r2SCAN predicts that Ag1 I6 Li1 Re1 [R3] has a highest spin magnetic moment among all atomic sites of 2.249 μB.
MACE-MPA-0 (machine-learned potential) predicts that Mg2 P4 Si1 Sn1 [I-4] has a formation energy of -0.39 eV atom⁻¹.